formula; space group; system; method; result
titanium monosilicide; -; (010) film, t ≈ 8 Å, outermost Ti atoms replaced with Hf; PBEsol; work function φ 3.61 eV
tetragonal rutile vanadium dioxide; -; Cr_V defect, with 12.5% chromium; PBE; "lattice parameter along the a axis 4.574 Å; c lattice constant 2.848 Å; ⟨d⟩ from the doped site to its 6 NNs 1.949 Å; volume change per atom -0.161 %"
alpha-germanium monosulfide; -; -; LDA; conduction-band effective mass 0.26 m₀
TiO; P-6m2; (11-20) surface, 7.0 Å film; PBEsol; density of electronic states g(E) within roughly 0.2 eV on either side of the Fermi level 0.870 states/eV per atom